First-principles data

We ran transition-state theory on ωB97M-V//r2SCAN+rVV10 on the reaction O-H* + TiI4 → O-TiI3* + HI at a full inhibitor layer of (dimethylamino)trimethylsilane (bound by SiMe3(NMe2) + H* → SiC3H9* + C2H7N; 0.7 per nm²) on SiOCH model surface of methylated a-SiO2 (2.8 Si-CH3/nm², 1.4 OH/nm²) (1.45 nm² cell, gas at 10 Pa) (remark: not checked against measurements; one patch of a glass that a learned potential made; the slab may have a lower form; with estimated vibrations) and found that its k_B T² d ln k/dT for the reaction from the adsorbed state at 400 °C is 1.01 eV, its decadic logarithm of the rate coefficient in s⁻¹ for reaction out of the adsorbed state at 400 °C is 5.7, its log10 of the reverse rate constant in s⁻¹ at 400 °C is 6.8, its Arrhenius activation energy of the gaseous product's desorption step, 400 °C is 0.33 eV, its log10 of the desorption rate constant of the gaseous product in s⁻¹ at 400 °C is 11.7 and its log10 of the probability of reaction per gas-surface collision at 400 °C is -7.4. When the reaction O-H* + HfCl4 → O-HfCl3* + HCl at a full inhibitor layer of imidazole (bound by imidazole + OH* → C3H3N2* + H2O; 3.3 per nm²) on a-HfO2 with a surface OH coverage of 6.7 per nm² (1.19 nm² cell, gas at 10 Pa) is calculated with transition-state theory on HSE06-D3(BJ)//r2SCAN+rVV10 (remark: not checked against measurements; an unconfirmed saddle; one patch of a glass that a learned potential made; with estimated vibrations), the k_B T² d ln k/dT for the reaction from the adsorbed state at 250 °C is 1.17 eV, the decadic logarithm of the rate coefficient in s⁻¹ for reaction out of the adsorbed state at 250 °C is 1.9 and the log10 of the reverse rate constant in s⁻¹ at 250 °C is 9.1.